Calculations on Y4SiAsTe2 (No. 10) with r2SCAN+rVV10 (remark: metallic, and in good metals electrons carry most of the heat) yield a B/G of 1.53, a longitudinal sound velocity vL of 4.92 km/s, a shear-wave speed cs of 2.91 km/s, an average elastic wave velocity vm of 3.22 km/s, a characteristic Debye temperature Θ of 320 K and a minimum lattice contribution to the thermal conductivity of 0.67 W m⁻¹ K⁻¹.